Simulation summary

Q: What does PBE+D3(BJ) give for the (010) surface of GaAl3As3Sb (Cm) (6.1 Å film)?
A: The electron affinity χ is 4.88 eV.

Task: estimate the PBE result for a (11-20)-oriented 2H-CuAlO2 surface (4.3 Å thin film).
Answer: electron affinity χ 3.37 eV

Task: estimate the r2SCAN+rVV10 result for a sheet of orthorhombic CrOCl (Pmmn) (number of layers: 1).
Answer: electron affinity χ 4.94 eV

Task: estimate the PBE result for the (11-20) surface of Hg2SSe (P3m1) (6.5 Å film).
Answer: electron affinity χ 4.53 eV

Q: What does LDA give for a sheet of 1T-HfSe2 (2-layer)?
A: The electron affinity χ is 5.33 eV.

In experiments on CuInSe2 (chalcopyrite, I-42d), the electron affinity is 4.58 eV (300 K).
Q: What does r2SCAN give for a (110)-oriented alpha-CuInSe2 surface (8.2 Å thin film)?
A: The electron affinity χ is 4.26 eV.

Task: estimate the PBE+D3(BJ) result for a (100)-oriented tetragonal GaIn2NAs2 surface (I-4m2) (4.0 Å thin film).
Answer: electron affinity χ 4.25 eV

Task: estimate the PBE result for a (110)-oriented tetragonal ordered Sc0.6In0.2Al0.2N surface (I4mm) (4.5 Å thin film).
Answer: electron affinity χ 2.84 eV

Q: What does PBE give for a (010)-oriented orthorhombic TlGaAlP3 surface (Imm2) (4.0 Å thin film)?
A: The electron affinity χ is 3.92 eV.

Q: What does PBE give for the (010) surface of Ga5AlP6 (Cm) (11.5 Å film)?
A: The electron affinity χ is 4.32 eV.

Q: What does PBE+D3(BJ) give for a sheet of hexagonal ZrS2 (P63/mmc) (number of layers: 1)?
A: The electron affinity χ is 5.88 eV.

Task: estimate the HSE06@PBE result for a (11-20)-oriented CuPt-ordered Ga0.5Al0.5As surface (R3m) (6.0 Å thin film).
Answer: electron affinity χ 4.65 eV

Q: What does PBE+D3(BJ) give for a sheet of monoclinic ordered GaTeCl0.5I0.5 (P2/m) (3-layer) (remark: doubtful)?
A: The electron affinity χ is 4.48 eV.

Task: estimate the r2SCAN+rVV10 result for a sheet of monoclinic TiSn3Se8 (P2/m) (2-layer).
Answer: electron affinity χ 5.91 eV

Q: What does PBEsol give for a (100)-oriented tetragonal SrHfO3 surface (I4/mcm) (5.7 Å thin film)?
A: The electron affinity χ is 1.76 eV.

Task: estimate the rev-vdW-DF2 result for a sheet of BP (P63/mmc) (3 layers).
Answer: electron affinity χ 5.15 eV

Task: estimate the PBEsol result for a (100)-oriented monoclinic AlNbO4 surface (P21) (4.9 Å thin film).
Answer: electron affinity χ 4.56 eV

Task: estimate the PBEsol result for a (010) film of ZrO2 (film thickness ~8 Å).
Answer: electron affinity χ 1.59 eV

Q: What does PBEsol give for the (11-20) surface of MgHgTe2 (R3m) (9.2 Å film)?
A: The electron affinity χ is 4.09 eV.

Q: What does LDA give for a (010)-oriented monoclinic ordered Mg0.4Cd0.2Hg0.4S0.4Te0.6 surface (Cm) (4.4 Å thin film)?
A: The electron affinity χ is 3.86 eV.

Task: estimate the r2SCAN result for a (010)-oriented monoclinic BaNCSCl surface (P21/m) (9.1 Å thin film).
Answer: electron affinity χ 1.48 eV

Task: estimate the PBE+D3(BJ) result for a sheet of Al2SeS (P3m1) (2 layers).
Answer: electron affinity χ 4.05 eV

Q: What does LDA give for a (11-20)-oriented trigonal InGaAlSb3 surface (P3m1) (9.0 Å thin film)?
A: The electron affinity χ is 4.00 eV.

Task: estimate the HSE06 result for a (101)-oriented tetragonal La2O2Te surface (I4/mmm) (3.9 Å thin film).
Answer: electron affinity χ 1.25 eV